Simulation summary

[RPBE] Zr3NbC4 (zirconium niobium carbide) (R-3m), (01-18) face, slab: large: adsorption energy of F by RPBE = -0.898 eV
[RPBE] W3GaAl3Ge2 (tungsten gallium aluminum germanide) (C2), (001) face, slab: large: adsorption energy of F by RPBE = -1.23 eV